First-principles data

[TASK on r2SCAN+rVV10 geometries] 2H-MoTe2 (P63/mmc) with 6.25% of the Te atoms replaced by Se (1.6×10²¹ cm⁻³), bulk layered crystal, periodic array of neutral dopants, at the undoped r2SCAN+rVV10 lattice, no spin-orbit coupling (remark: not checked against measurements): energy of the conduction valley at K relative to the band edge (undoped host) = 0.027 eV, depth of the valence valley at K below the valence band edge (undoped host) = 0.038 eV, change on doping in the depth of the valence valley at K below the valence band edge = 0.046 eV
[LAK on r2SCAN+rVV10 geometries] 2H-MoS2 (P63/mmc) with 6.25% of the S atoms replaced by Sb (2.3×10²¹ cm⁻³), bulk layered crystal, periodic array of neutral dopants, at the undoped r2SCAN+rVV10 lattice, no spin-orbit coupling (remark: not checked against measurements; its carriers are neither clearly free nor bound): energy of the conduction valley at K relative to the band edge (undoped host) = 0.039 eV
[r2SCAN on r2SCAN+rVV10 geometries] Te-site-doped 2H-MoTe2 (P63/mmc) with an atomic ratio Se/(Te + Se) of 2.08% (5.4×10²⁰ cm⁻³), bulk layered crystal, periodic array of neutral dopants, at the undoped r2SCAN+rVV10 lattice, no spin-orbit coupling (remark: not checked against measurements): energy of the conduction valley at K relative to the band edge (undoped host) = 0.139 eV, change on doping in the energy of the conduction valley at K relative to the band edge = -0.018 eV, depth of the valence valley at K below the valence band edge (undoped host) = 0.071 eV, change on doping in the depth of the valence valley at K below the valence band edge = 0.014 eV
[HSE06 on r2SCAN+rVV10 geometries] 2H-MoTe2 (P63/mmc) with 12.5% of the Mo atoms replaced by Re (1.6×10²¹ cm⁻³), bulk layered crystal, periodic array of neutral dopants, at the undoped r2SCAN+rVV10 lattice, site symmetry mm2, no spin-orbit coupling (remark: not checked against measurements; another form is close in energy, and other methods may prefer it): energy of the conduction valley at K relative to the band edge (undoped host) = 0.175 eV, depth of the valence valley at K below the valence band edge (undoped host) = 0.054 eV, change on doping in the depth of the valence valley at K below the valence band edge = -0.073 eV
[HSE06 on r2SCAN+rVV10 geometries] Mo-site-doped 2H-MoTe2 (P63/mmc) with an atomic ratio Ta/(Mo + Ta) of 4.17% (5.4×10²⁰ cm⁻³), bulk layered crystal, periodic array of neutral dopants, at the undoped r2SCAN+rVV10 lattice, no spin-orbit coupling (remark: not checked against measurements): energy of the conduction valley at K relative to the band edge (undoped host) = 0.176 eV, change on doping in the energy of the conduction valley at K relative to the band edge = 0.009 eV, depth of the valence valley at K below the valence band edge (undoped host) = 0.052 eV, change on doping in the depth of the valence valley at K below the valence band edge = -0.037 eV